First-principles data

Formula	System	Functional	Remark	Result
amorphous multicomponent oxide with In, Ga and Zn cations in a mole ratio of 1:1:2	Zn atom (bonded to 4 O; 3.19 Å from the defect) at an O vacancy holding two H (charge +2; as one H on metal and a hydroxyl; the missing O was bonded to 1 In, 1 Ga and 2 Zn; nearest metals In at 2.0 Å, Zn at 2.2 Å, Zn at 2.4 Å, Ga at 2.6 Å and Zn at 3.5 Å)	r²SCAN	not checked against measurements; a learned potential made the glass; includes a lasting rearrangement of the glass; without the cell's charged background, about 0.2 eV higher per unit of positive charge; with the core hole its sign may differ	initial-state Zn 1s core-level shift (CLS) from the mean Zn binding energy in the defect-free film 0.25 eV; ΔE_B(Zn 1s, initial state) with respect to the same site in the defect-free cell 0.01 eV
decomposition of chemisorbed or physisorbed CH₃CH(CH₃)NC(CH₃)N to surface-bound CH₃C(CH₃)NC(CH₃)N and H on Co/Si-terminated CoSi(100)	-	rev-vdW-DF2	-	length of the breaking C-H bond in the transition state 1.67 Å; magnitude of the imaginary frequency at the transition state in the rigid-slab approximation 302 cm^-1; q_Bader(ads) at the TS -0.96 e; ΔE_ZPE‡ for the forward reaction -0.19 eV
a Si vacancy near the interface of SiO2 on Si(001) under 1.5% biaxial compression	2.1 Å into the Si from interface 1, at a site bonded to 4 Si	HSE06	one site in one model; one charge is only metastable; not converged with the cell's size; this method missed its lab check	vertical charge transition level above the Si VBM (charge +2 → +1) 0.01 eV; Franck-Condon shift in the final state of the +2 → +1 charge transition 0.15 eV; 1D configuration coordinate offset ΔQ, charge states +2/+1 2.0 amu^½ Å
second intermediate in the aqueous cleavage of the Si-Sn bond of SiF3-SnH3 (a cluster model of SiGeSn) by F⁻	3 further explicit waters, etchant at 1 mol/L, associative path; at this point: adduct	B3LYP-D4/C-PCM	-	Si–Sn_LG distance (LG: leaving group) 2.663 Å; length of the new Si-O bond 1.960 Å; entering group–reaction centre–leaving group bond angle 90 deg